the gas-phase protolysis SiBr3NH2 + NH3 → SiBr2(NH2)2 + HBr; CCSD(T)//ωB97X-D3(BJ); ΔH_rxn at 298 K: 6.7 kJ mol⁻¹
gas-phase abstraction Al(CH3CH(CH3)O)(CH3)2 + Br → Al(CH3CH(CH3)O)(CH2)(CH3) + HBr; PW6B95-D3(BJ)//ωB97X-D3(BJ); ΔH_rxn at 298 K: 51.0 kJ mol⁻¹
protolytic cleavage of a ligand from MoF5 by (CH3)2NNH2 yielding Mo(CH3N(CH3)NH)F4 and HF in the gas phase; PBE0-D3(BJ)//ωB97X-D3(BJ) (remark: the same calculation in ωB97M-V missed its lab check on transition metals' reaction enthalpies); ΔH_rxn at 298 K: -65.5 kJ mol⁻¹
the gas-phase abstraction Nb(N(CH3)2)5 + H → Nb(CH3NCH2)(N(CH3)2)4 + H2; ωB97M-V//ωB97X-D3(BJ) (remark: this method missed its lab check on transition metals' reaction enthalpies); ΔH_rxn at 298 K: -121.7 kJ mol⁻¹; ΔG of reaction at 100 °C and 1 bar: -139.1 kJ mol⁻¹; ΔG of reaction at 200 °C and 1 bar: -142.9 kJ mol⁻¹; ΔG of reaction at 300 °C and 1 bar: -146.6 kJ mol⁻¹; ΔG of reaction at 400 °C and 1 bar: -150.1 kJ mol⁻¹
gas-phase oxidative addition NbCp(CO)3 + Si2H6 → Nb(SiH3)2Cp(CO)3; ωB97M-V//ωB97X-D3(BJ) (remark: this method missed its lab check on transition metals' reaction enthalpies); ΔH_rxn at 298 K: -139.3 kJ mol⁻¹; ΔG of reaction at 100 °C and 1 bar: -72.9 kJ mol⁻¹; ΔG of reaction at 200 °C and 1 bar: -55.3 kJ mol⁻¹; ΔG of reaction at 300 °C and 1 bar: -37.8 kJ mol⁻¹; ΔG of reaction at 400 °C and 1 bar: -20.6 kJ mol⁻¹
gas-phase abstraction from CrO2Cl2 by SiCl3 to form CrO2Cl and SiCl4; r2SCAN-D4//ωB97X-D3(BJ) (remark: the same calculation in ωB97M-V missed its lab check on transition metals' reaction enthalpies); ΔH_rxn at 298 K: -115.4 kJ mol⁻¹
gas-phase ligand-exchange reaction ScCl3 + SiF4 → ScCl2F + SiClF3; ωB97M-V//ωB97X-D3(BJ) (remark: not checked against measurements); ΔH_rxn at 298 K: 32.8 kJ mol⁻¹; ΔG of reaction at 100 °C and 1 bar: 24.3 kJ mol⁻¹; ΔG of reaction at 200 °C and 1 bar: 21.7 kJ mol⁻¹; ΔG of reaction at 300 °C and 1 bar: 19.0 kJ mol⁻¹; ΔG of reaction at 400 °C and 1 bar: 16.3 kJ mol⁻¹
the gas-phase ligand exchange ScBr3 + SiH(CH3)3 → ScHBr2 + SiBr(CH3)3; PW6B95-D3(BJ)//ωB97X-D3(BJ) (remark: not checked against measurements); ΔH_rxn at 298 K: 114.1 kJ mol⁻¹
gas-phase Nb(N(CH3)2)5 + CH3OH → Nb(N(CH3)2)4(CH3O) + HN(CH3)2; r2SCAN-D4//ωB97X-D3(BJ) (remark: the same calculation in ωB97M-V missed its lab check on transition metals' reaction enthalpies); ΔH_rxn at 298 K: -57.7 kJ mol⁻¹
gas-phase insertion Al(CH3CH(CH3)O)(CH3)2 + GeH2 → Al(CH3CH(CH3)O)(GeH2CH3)(CH3); PBE0-D3(BJ)//ωB97X-D3(BJ); ΔH_rxn at 298 K: -180.3 kJ mol⁻¹
homogeneous gas-phase protolytic reaction between Mo(NH2)2Cl2 and NH3 producing Mo(NH2)3Cl and HCl; ωB97M-V//ωB97X-D3(BJ) (remark: this method missed its lab check on transition metals' reaction enthalpies); ΔH_rxn at 298 K: 70.9 kJ mol⁻¹; ΔG of reaction at 100 °C and 1 bar: 73.2 kJ mol⁻¹; ΔG of reaction at 200 °C and 1 bar: 73.4 kJ mol⁻¹; ΔG of reaction at 300 °C and 1 bar: 73.3 kJ mol⁻¹; ΔG of reaction at 400 °C and 1 bar: 73.0 kJ mol⁻¹
the gas-phase ligand exchange Sc(MeCp)3 + Al(CH3)3 → Sc(MeCp)2(CH3) + Al(MeCp)(CH3)2; PW6B95-D3(BJ)//ωB97X-D3(BJ) (remark: not checked against measurements); ΔH_rxn at 298 K: 56.0 kJ mol⁻¹
gas-phase ligand exchange MoO2(acac)2 + Al(CH3)3 → MoO2(acac)(CH3) + Al(acac)(CH3)2, acac: acetylacetonate; PBE0-D3(BJ)//ωB97X-D3(BJ) (remark: not checked against measurements); ΔH_rxn at 298 K: -132.7 kJ mol⁻¹
vapor-phase addition of N2H4 to the tungsten complex W((CH3)3CN)2(N(CH3)2)2 to form W((CH3)3CNH)((CH3)3CN)(N(CH3)2)2(NH2NH); r2SCAN-D4//ωB97X-D3(BJ) (remark: not checked against measurements); ΔH_rxn at 298 K: -18.4 kJ mol⁻¹
homogeneous gas-phase protolytic reaction between GeCl3OH and H2O producing GeCl2(OH)2 and HCl; r2SCAN-D4//ωB97X-D3(BJ); ΔH_rxn at 298 K: 21.5 kJ mol⁻¹
insertion reaction AlH(CH3)2 + GeH2 → Al(GeH3)(CH3)2 in the gas phase; r2SCAN-D4//ωB97X-D3(BJ); ΔH_rxn at 298 K: -205.5 kJ mol⁻¹
gas-phase ligand transfer Hf(N(CH3)2)4 + SiH(CH3)3 -> HfH(N(CH3)2)3 + Si(CH3)3(N(CH3)2); PBE0-D3(BJ)//ωB97X-D3(BJ) (remark: not checked against measurements); ΔH_rxn at 298 K: 40.2 kJ mol⁻¹
vapor-phase conversion of Pt(PF3)3 into Pt(C2H5)I(PF3)3 via CH3CH2I oxidative addition; ωB97M-V//ωB97X-D3(BJ) (remark: this method missed its lab check on transition metals' reaction enthalpies; the path may end in a higher isomer of the product); ΔH_rxn at 298 K: -46.3 kJ mol⁻¹; ΔG of reaction at 100 °C and 1 bar: 25.0 kJ mol⁻¹; ΔG of reaction at 200 °C and 1 bar: 44.7 kJ mol⁻¹; ΔG of reaction at 300 °C and 1 bar: 64.3 kJ mol⁻¹; ΔG of reaction at 400 °C and 1 bar: 83.7 kJ mol⁻¹
homogeneous gas-phase protolytic reaction between MoI4 and CH3OH producing Mo(CH3O)I3 and HI; PBE0-D3(BJ)//ωB97X-D3(BJ) (remark: the same calculation in ωB97M-V missed its lab check on transition metals' reaction enthalpies); ΔH_rxn at 298 K: 29.7 kJ mol⁻¹
gas-phase ligand-exchange reaction HfH3(CH3O) + SiH4 → HfH4 + SiH3OCH3; PBE0-D3(BJ)//ωB97X-D3(BJ) (remark: not checked against measurements); ΔH_rxn at 298 K: 142.9 kJ mol⁻¹
the gas-phase abstraction Ni(Me-amd)2 + H → Ni(CH3NC(CH3)NCH2)(Me-amd) + H2, Me-amd: N,N'-dimethylacetamidinate; PBE0-D3(BJ)//ωB97X-D3(BJ) (remark: the same calculation in ωB97M-V missed its lab check on transition metals' reaction enthalpies; spin-contaminated); ΔH_rxn at 298 K: -80.8 kJ mol⁻¹
homogeneous gas-phase protolytic reaction between RhClF5 and HCl producing RhCl2F4 and HF; ωB97M-V//ωB97X-D3(BJ) (remark: this method missed its lab check on transition metals' reaction enthalpies; a species has a lower, rearranged form); ΔH_rxn at 298 K: -92.4 kJ mol⁻¹; ΔG of reaction at 100 °C and 1 bar: -90.8 kJ mol⁻¹; ΔG of reaction at 200 °C and 1 bar: -90.6 kJ mol⁻¹; ΔG of reaction at 300 °C and 1 bar: -90.5 kJ mol⁻¹; ΔG of reaction at 400 °C and 1 bar: -90.4 kJ mol⁻¹
the gas-phase ligand exchange Al(C2H5)2Cl + Zn(C2H5)2 → Al(C2H5)3 + Zn(C2H5)Cl; PW6B95-D3(BJ)//ωB97X-D3(BJ) (remark: not checked against measurements); ΔH_rxn at 298 K: 12.2 kJ mol⁻¹
gas-phase ligand-exchange reaction HfI4 + Ga(CH3)3 → Hf(CH3)I3 + Ga(CH3)2I; PW6B95-D3(BJ)//ωB97X-D3(BJ) (remark: not checked against measurements); ΔH_rxn at 298 K: 17.8 kJ mol⁻¹
the gas-phase abstraction SiH(CH3)3 + Br → SiH(CH2)(CH3)2 + HBr; CCSD(T)//ωB97X-D3(BJ); ΔH_rxn at 298 K: 57.0 kJ mol⁻¹
the gas-phase protolysis WO2(CH3O)Cl + CH3OH → WO2(CH3O)2 + HCl; CCSD(T)//ωB97X-D3(BJ) (remark: the same calculation in ωB97M-V missed its lab check on transition metals' reaction enthalpies); ΔH_rxn at 298 K: 9.4 kJ mol⁻¹
the gas-phase addition CrO2Cl2 + CH3OH → Cr(OHCH2O)(OH)Cl2; PW6B95-D3(BJ)//ωB97X-D3(BJ) (remark: not checked against measurements); ΔH_rxn at 298 K: -233.0 kJ mol⁻¹
gas-phase ligand-exchange reaction MoCl4 + Al(C2H5)3 → Mo(C2H5)Cl3 + Al(C2H5)2Cl; CCSD(T)//ωB97X-D3(BJ) (remark: not checked against measurements); ΔH_rxn at 298 K: -84.3 kJ mol⁻¹
gas-phase addition pathway from Ta((CH3)3CN)(N(CH3)2)3 + SiH4 to Ta((CH3)3CNH)(N(CH3)2)3(SiH3); PBE0-D3(BJ)//ωB97X-D3(BJ) (remark: not checked against measurements); ΔH_rxn at 298 K: 7.6 kJ mol⁻¹
abstraction Hf(CH3O)4(g) + F(g) → Hf(CH3O)3(HCHO)(g) + HF(g); PBE0-D3(BJ)//ωB97X-D3(BJ) (remark: the same calculation in ωB97M-V missed its lab check on transition metals' reaction enthalpies); ΔH_rxn at 298 K: -170.9 kJ mol⁻¹
the gas-phase protolysis Ti(OH)3I + H2O → Ti(OH)4 + HI; CCSD(T)//ωB97X-D3(BJ) (remark: the same calculation in ωB97M-V missed its lab check on transition metals' reaction enthalpies); ΔH_rxn at 298 K: 25.9 kJ mol⁻¹
the gas-phase ligand exchange Nb(CH3)3Cl2 + SiH3N(CH3)2 → Nb(N(CH3)2)(CH3)2Cl2 + SiH3CH3; r2SCAN-D4//ωB97X-D3(BJ) (remark: not checked against measurements); ΔH_rxn at 298 K: -88.0 kJ mol⁻¹